excess sulfur atom in a-WSi$_2$, one supercell, rate-limiting saddle of the lowest-barrier percolating path, Si at 2.11 and 2.13 Å and W at 2.31 Å nearby, without ZPE / PBEsol on rescaled r²SCAN geometries (remark: not checked against measurements; for H in metallic glasses such barriers are mostly above the measured ones; a learned potential made the glass) / activation energy of permeation (per atom, from triplet S2 gas): 2.07 eV
excess helium atom in a-Ti$_{35}$Al$_{15}$N$_{50}$, average over simulation cells, zero-point energy not included / PBEsol on rescaled r²SCAN geometries (remark: not checked against measurements; leaves out a cell with no converged saddle; for H in metallic glasses such barriers are mostly above the measured ones; a learned potential made the glass) / activation energy of permeation (per atom, from He gas): 2.68 eV
excess helium atom in a-WSi$_2$, in one cell, at the highest saddle of the easiest endless path, with nearby atoms W 1.81, Si 2.23, W 2.38 Å away, without zero-point energy / r²SCAN (remark: not checked against measurements; for H in metallic glasses such barriers are mostly above the measured ones; a learned potential made the glass) / activation energy of permeation (per atom, from He gas): 3.54 eV
an extra B atom in amorphous Ti60Ni40, in one cell, at the highest saddle of the easiest endless path, with nearby atoms Ni 1.90, Ni 1.92, Ti 2.19, Ti 2.31, Ti 2.40, Ti 2.41 Å away, without zero-point energy / PBEsol on rescaled r²SCAN geometries (remark: not checked against measurements; a learned potential made the glass) / activation energy of permeation (per atom, from α-rhombohedral B): 0.29 eV
excess argon atom in a-WSi$_2$, in one cell, at the highest saddle of the easiest endless path, with nearby atoms Si 2.39, W 2.39, Si 2.80 Å away, without zero-point energy / PBEsol on rescaled r²SCAN geometries (remark: not checked against measurements; a cell of the glass isn't fully settled; the settled glass's own saddles weren't calculated, which makes the barrier unsure; the chain of hops may not join up in DFT; for H in metallic glasses such barriers are mostly above the measured ones; a learned potential made the glass) / activation energy of permeation (per atom, from Ar gas): 9.70 eV
an extra Cl atom in amorphous W2C, mean over cells, without zero-point energy / PBEsol on rescaled r²SCAN geometries (remark: not checked against measurements; the glass itself settled at a saddle, which makes this unsure; for H in metallic glasses such barriers are mostly above the measured ones; a learned potential made the glass) / activation energy of permeation (per atom, from Cl2 gas): 5.05 eV
excess argon atom in a-Ti$_{35}$Al$_{15}$N$_{50}$, in one cell, at the highest saddle of the easiest endless path, with nearby atoms Ti 2.41, Ti 2.49, Ti 2.60, N 2.64, N 2.66, Ti 2.66, N 2.72, N 2.76, Ti 2.84 Å away, without zero-point energy / RPBE on rescaled r²SCAN geometries (remark: not checked against measurements; an unconverged hop may be higher; for H in metallic glasses such barriers are mostly above the measured ones; a learned potential made the glass) / activation energy of permeation (per atom, from Ar gas): 7.46 eV
excess oxygen atom in a-Ti$_{42}$C$_{17}$N$_{41}$, in one cell, at the highest saddle of the easiest endless path, with nearby atoms Ti 1.80, N 2.20, Ti 2.22 Å away, without zero-point energy / r²SCAN (remark: not checked against measurements; a cell of the glass isn't fully settled; the settled glass's own saddles weren't calculated, which makes the barrier unsure; for H in metallic glasses such barriers are mostly above the measured ones; a learned potential made the glass) / activation energy of permeation (per atom, from triplet O2 gas): -1.00 eV / activation energy of diffusion: 3.02 eV
excess oxygen atom in a-Ni$_{55}$W$_{45}$, average over simulation cells, zero-point energy not included / PBEsol on rescaled r²SCAN geometries (remark: not checked against measurements; a cell of the glass isn't fully settled; the settled glass's own saddles weren't calculated, which makes the barrier unsure; for H in metallic glasses such barriers are mostly above the measured ones; a learned potential made the glass) / activation energy of permeation (per atom, from triplet O2 gas): -0.52 eV
excess hydrogen atom in a-Ru$_{37}$Ta$_{37}$N$_{26}$, average over simulation cells, zero-point energy not included / PBEsol on rescaled r²SCAN geometries (remark: not checked against measurements; for H in metallic glasses such barriers are mostly above the measured ones; a learned potential made the glass) / activation energy of permeation (per atom, from H2 gas): 0.32 eV / activation energy of diffusion: 0.77 eV